Simulation summary

- isolated slab with 6 metal-atom layers built from bulk non-polar Pbcn ZrO2 in the (001) orientation, indexing cell 5.0 Å × 5.6 Å × 5.2 Å, H2O uptake of 2 per 28 Å² per side: LDA on r2SCAN+rVV10 geometries (remark: not checked against measurements) energy of the crystal that it was cut from relative to the bulk monoclinic (P21/c) phase 198.1 meV per cation